Simulation summary

## monoclinic Y₂WO₆
r2SCAN results
rms vibrational amplitude of O in the a direction at 298 K: 0.079 Å
O rms displacement from equilibrium along b, ⟨u_b²⟩^(1/2), at 298 K: 0.077 Å
rms vibrational amplitude of oxygen in the c direction at 298 K: 0.074 Å

## Cs2KRh(CN)6 (P21/c)
r2SCAN results
rms vibrational amplitude of Cs in the a direction at 298 K: 0.214 Å
Cs rms displacement from equilibrium along b, ⟨u_b²⟩^(1/2), at 298 K: 0.190 Å
rms vibrational amplitude of cesium in the c direction at 298 K: 0.233 Å
rms vibrational amplitude of K in the a direction at 298 K: 0.179 Å
K rms displacement from equilibrium along b, ⟨u_b²⟩^(1/2), at 298 K: 0.163 Å
rms vibrational amplitude of potassium in the c direction at 298 K: 0.176 Å

## KSmP2S6 (P21)
r2SCAN results
rms vibrational amplitude of K in the a direction at 298 K: 0.165 Å
K rms displacement from equilibrium along b, ⟨u_b²⟩^(1/2), at 298 K: 0.166 Å
rms vibrational amplitude of potassium in the c direction at 298 K: 0.179 Å
rms vibrational amplitude of Sm in the a direction at 298 K: 0.109 Å
Sm rms displacement from equilibrium along b, ⟨u_b²⟩^(1/2), at 298 K: 0.101 Å
rms vibrational amplitude of samarium in the c direction at 298 K: 0.122 Å

## calcium aluminum silicide Ca₃Al₂Si₂ (Immm, No. 71)
r2SCAN results
rms vibrational amplitude of Si in the a direction at 298 K: 0.079 Å
Si rms displacement from equilibrium along b, ⟨u_b²⟩^(1/2), at 298 K: 0.110 Å
rms vibrational amplitude of silicon in the c direction at 298 K: 0.094 Å

## yttrium bismuth magnesium oxide YBiMg₂O₆ (R3, No. 146)
r2SCAN results
rms vibrational amplitude of yttrium in the c direction at 298 K: 0.073 Å
square root of the mean-square displacement (MSD) of Y along an axis normal to c at 298 K: 0.068 Å
rms vibrational amplitude of bismuth in the c direction at 298 K: 0.060 Å
square root of the mean-square displacement (MSD) of Bi along an axis normal to c at 298 K: 0.056 Å
rms vibrational amplitude of magnesium in the c direction at 298 K: 0.080 Å
square root of the mean-square displacement (MSD) of Mg along an axis normal to c at 298 K: 0.073 Å

## copper gallium sulfide CuGa₅S₈ (P4̄2m, No. 111)
r2SCAN results
rms vibrational amplitude of copper in the c direction at 298 K: 0.114 Å
square root of the mean-square displacement (MSD) of Cu along an axis normal to c at 298 K: 0.128 Å
rms vibrational amplitude of gallium in the c direction at 298 K: 0.095 Å
square root of the mean-square displacement (MSD) of Ga along an axis normal to c at 298 K: 0.091 Å
rms vibrational amplitude of sulfur in the c direction at 298 K: 0.092 Å
square root of the mean-square displacement (MSD) of S along an axis normal to c at 298 K: 0.095 Å

## Ni(NO₃)₂·2H₂O (P2₁/c, No. 14)
r²SCAN+U+rVV10 results
rms vibrational amplitude of Ni in the a direction at 298 K: 0.093 Å
Ni rms displacement from equilibrium along b, ⟨u_b²⟩^(1/2), at 298 K: 0.098 Å
rms vibrational amplitude of nickel in the c direction at 298 K: 0.091 Å
rms vibrational amplitude of N in the a direction at 298 K: 0.103 Å
N rms displacement from equilibrium along b, ⟨u_b²⟩^(1/2), at 298 K: 0.106 Å
rms vibrational amplitude of nitrogen in the c direction at 298 K: 0.098 Å

## Sr₄SiP₄ (P4₂/nmc, No. 137)
r²SCAN+rVV10 results
rms vibrational amplitude of strontium in the c direction at 298 K: 0.101 Å
square root of the mean-square displacement (MSD) of Sr along an axis normal to c at 298 K: 0.097 Å
rms vibrational amplitude of silicon in the c direction at 298 K: 0.080 Å
square root of the mean-square displacement (MSD) of Si along an axis normal to c at 298 K: 0.084 Å
rms vibrational amplitude of phosphorus in the c direction at 298 K: 0.098 Å
square root of the mean-square displacement (MSD) of P along an axis normal to c at 298 K: 0.092 Å

## CsZnBP₂O₈ (P1̄, No. 2)
r2SCAN results
rms vibrational amplitude of O in the a direction at 298 K: 0.116 Å
O rms displacement from equilibrium along b, ⟨u_b²⟩^(1/2), at 298 K: 0.120 Å
rms vibrational amplitude of oxygen in the c direction at 298 K: 0.119 Å

## stannite Cu2HgSnSe4 (I-42m)
r2SCAN results
rms vibrational amplitude of copper in the c direction at 298 K: 0.151 Å
square root of the mean-square displacement (MSD) of Cu along an axis normal to c at 298 K: 0.139 Å
rms vibrational amplitude of mercury in the c direction at 298 K: 0.152 Å
square root of the mean-square displacement (MSD) of Hg along an axis normal to c at 298 K: 0.156 Å
rms vibrational amplitude of tin in the c direction at 298 K: 0.103 Å
square root of the mean-square displacement (MSD) of Sn along an axis normal to c at 298 K: 0.105 Å

## niobium selenide Nb₂Se (C2/m, No. 12)
r2SCAN results
rms vibrational amplitude of Nb in the a direction at 298 K: 0.066 Å
Nb rms displacement from equilibrium along b, ⟨u_b²⟩^(1/2), at 298 K: 0.067 Å
rms vibrational amplitude of niobium in the c direction at 298 K: 0.065 Å
rms vibrational amplitude of Se in the a direction at 298 K: 0.074 Å
Se rms displacement from equilibrium along b, ⟨u_b²⟩^(1/2), at 298 K: 0.068 Å
rms vibrational amplitude of selenium in the c direction at 298 K: 0.073 Å

## Cu₂SO₄ (Fddd, No. 70)
r²SCAN+rVV10 results
rms vibrational amplitude of O in the a direction at 298 K: 0.147 Å
O rms displacement from equilibrium along b, ⟨u_b²⟩^(1/2), at 298 K: 0.094 Å
rms vibrational amplitude of oxygen in the c direction at 298 K: 0.144 Å

## Ba₂Mn(OH)₆ (P2₁/c, No. 14)
r²SCAN+U results
rms vibrational amplitude of O in the a direction at 298 K: 0.129 Å
O rms displacement from equilibrium along b, ⟨u_b²⟩^(1/2), at 298 K: 0.125 Å
rms vibrational amplitude of oxygen in the c direction at 298 K: 0.124 Å
rms vibrational amplitude of H in the a direction at 298 K: 0.175 Å
H rms displacement from equilibrium along b, ⟨u_b²⟩^(1/2), at 298 K: 0.187 Å
rms vibrational amplitude of hydrogen in the c direction at 298 K: 0.168 Å

## lithium lead oxide Li₄PbO₄ (Cmcm, No. 63)
r2SCAN results
rms vibrational amplitude of O in the a direction at 298 K: 0.087 Å
O rms displacement from equilibrium along b, ⟨u_b²⟩^(1/2), at 298 K: 0.094 Å
rms vibrational amplitude of oxygen in the c direction at 298 K: 0.086 Å

## vanadium nitride V₈N (P4₂/mnm, No. 136)
r2SCAN results
rms vibrational amplitude of vanadium in the c direction at 298 K: 0.066 Å
square root of the mean-square displacement (MSD) of V along an axis normal to c at 298 K: 0.067 Å
rms vibrational amplitude of nitrogen in the c direction at 298 K: 0.064 Å
square root of the mean-square displacement (MSD) of N along an axis normal to c at 298 K: 0.068 Å

## Ba₅OS₄ (I4, No. 79)
r²SCAN+rVV10 results
rms vibrational amplitude of barium in the c direction at 298 K: 0.108 Å
square root of the mean-square displacement (MSD) of Ba along an axis normal to c at 298 K: 0.112 Å
rms vibrational amplitude of oxygen in the c direction at 298 K: 0.133 Å
square root of the mean-square displacement (MSD) of O along an axis normal to c at 298 K: 0.160 Å
rms vibrational amplitude of sulfur in the c direction at 298 K: 0.108 Å
square root of the mean-square displacement (MSD) of S along an axis normal to c at 298 K: 0.107 Å

## calcium iron silicide CaFe₂Si₂ (I4/mmm, No. 139)
r2SCAN results
rms vibrational amplitude of calcium in the c direction at 298 K: 0.083 Å
square root of the mean-square displacement (MSD) of Ca along an axis normal to c at 298 K: 0.076 Å
rms vibrational amplitude of iron in the c direction at 298 K: 0.068 Å
square root of the mean-square displacement (MSD) of Fe along an axis normal to c at 298 K: 0.075 Å
rms vibrational amplitude of silicon in the c direction at 298 K: 0.076 Å
square root of the mean-square displacement (MSD) of Si along an axis normal to c at 298 K: 0.074 Å

## FeCo3Ga2 (P4/mmm)
r2SCAN results
rms vibrational amplitude of iron in the c direction at 298 K: 0.062 Å
square root of the mean-square displacement (MSD) of Fe along an axis normal to c at 298 K: 0.060 Å
rms vibrational amplitude of cobalt in the c direction at 298 K: 0.067 Å
square root of the mean-square displacement (MSD) of Co along an axis normal to c at 298 K: 0.066 Å
rms vibrational amplitude of gallium in the c direction at 298 K: 0.066 Å
square root of the mean-square displacement (MSD) of Ga along an axis normal to c at 298 K: 0.066 Å

## cadmium oxide CdO (I4/mcm, No. 140)
r2SCAN results
rms vibrational amplitude of cadmium in the c direction at 298 K: 0.083 Å
square root of the mean-square displacement (MSD) of Cd along an axis normal to c at 298 K: 0.103 Å
rms vibrational amplitude of oxygen in the c direction at 298 K: 0.094 Å
square root of the mean-square displacement (MSD) of O along an axis normal to c at 298 K: 0.102 Å

## potassium lithium yttrium fluoride KLiYF₅ (P2₁/c, No. 14)
r2SCAN results
rms vibrational amplitude of K in the a direction at 298 K: 0.117 Å
K rms displacement from equilibrium along b, ⟨u_b²⟩^(1/2), at 298 K: 0.117 Å
rms vibrational amplitude of potassium in the c direction at 298 K: 0.117 Å
rms vibrational amplitude of Li in the a direction at 298 K: 0.124 Å
Li rms displacement from equilibrium along b, ⟨u_b²⟩^(1/2), at 298 K: 0.123 Å
rms vibrational amplitude of lithium in the c direction at 298 K: 0.126 Å

## RbBrO₄ (Pnma, No. 62)
r2SCAN results
rms vibrational amplitude of O in the a direction at 298 K: 0.220 Å
O rms displacement from equilibrium along b, ⟨u_b²⟩^(1/2), at 298 K: 0.227 Å
rms vibrational amplitude of oxygen in the c direction at 298 K: 0.212 Å

## CaCu(SeO3)2 (C2/c)
r2SCAN results
rms vibrational amplitude of Se in the a direction at 298 K: 0.109 Å
Se rms displacement from equilibrium along b, ⟨u_b²⟩^(1/2), at 298 K: 0.086 Å
rms vibrational amplitude of selenium in the c direction at 298 K: 0.092 Å
rms vibrational amplitude of O in the a direction at 298 K: 0.136 Å
O rms displacement from equilibrium along b, ⟨u_b²⟩^(1/2), at 298 K: 0.102 Å
rms vibrational amplitude of oxygen in the c direction at 298 K: 0.106 Å

## MgMnAsO₆ (P3̄1c, No. 163)
r²SCAN+U results
rms vibrational amplitude of oxygen in the c direction at 298 K: 0.081 Å
square root of the mean-square displacement (MSD) of O along an axis normal to c at 298 K: 0.072 Å

## barium tantalum fluoride BaTaF₇ (P2₁/m, No. 11)
r2SCAN results
rms vibrational amplitude of F in the a direction at 298 K: 0.142 Å
F rms displacement from equilibrium along b, ⟨u_b²⟩^(1/2), at 298 K: 0.152 Å
rms vibrational amplitude of fluorine in the c direction at 298 K: 0.147 Å